First-principles data

At the DFT (PBE) level, scandium tantalate (Cmc2_1) shows a calculated Eg (direct) of 3.478 eV.
At the PBE+D3(BJ) level, In2Ga2SSe3 (P3m1) shows an elastic tensor component C13 of 10.88 GPa, an elastic tensor component C33 of 37.49 GPa and an elastic tensor component C44 of 8.85 GPa.
According to DFT (PBEsol), Y2InGaO6 (P-6m2) (-1% biaxial strain in the (10-10) plane) has a unit-cell parameter c of 11.69 angstrom, a calculated density of 5.832 g/cc, a mean distance to the closest neighbouring atom of 2.050 angstrom, a smallest first-neighbour distance of indium of 2.073 angstrom, a maximum first-shell bond length around indium of 2.109 angstrom and a strain perpendicular to the (10-10) plane of 1.052 %.
According to DFT (PBE), Hf2Ta3WC6 (Cm) has an enthalpy of formation of -0.64 eV atom⁻¹.
According to rev-vdW-DF2, In2SeS (P-6m2) (-1% biaxial strain in the (0001) plane) has an average volume per atom of 28.0 Å³/atom.
At the PW91 level, SnGe5Si2 (P3m1) shows a calculated VBM–CBM gap of 0.00 eV.
At the HSEsol level, Y3AlO6 (R3) shows a calculated VBM–CBM gap of 6.07 eV.
At the DFT (PBE) level, FePtNi6 (Pmm2) (remark: doubtful: it includes the strain energy of another functional's geometry) shows an enthalpy of formation of -0.04 eV atom⁻¹.
According to WC, tetragonal VIr (+1.5% biaxial strain in the (001) plane) has a calculated VBM–CBM gap of 0.00 eV.
According to DFT (PBE), MgMn6P4 (Amm2) has an average volume per atom of 12.3 Å³/atom.
At the PBE+U level, KAgCrF6 (Imma) shows a unit-cell edge length a of 7.195 angstrom, a b-axis lattice constant of 7.473 angstrom and a unit-cell parameter c of 10.53 angstrom.
At the DFT-LDA level, In4Ga4SSe7 (P3m1) shows an enthalpy of formation of -0.51 eV atom⁻¹.
According to rev-vdW-DF2, WMo3Te8 (Imm2) (+1% uniaxial strain along [100]) (remark: doubtful: the k-points may have missed a band edge, or a crossing of bands) has an electron effective mass of 0.50 mₑ.
According to DFT-LDA, TaNb3N4 (P3m1) (at 3 GPa) has an average volume per atom of 10.4 Å³/atom.
According to PBE+D3(BJ), TaWS2Se2 (P-6m2) (+3% biaxial strain in the (0001) plane) has an average volume per atom of 20.3 Å³/atom.
According to DFT-LDA, MgGeO2 (P4/nmm) has an electron effective mass of 0.47 mₑ.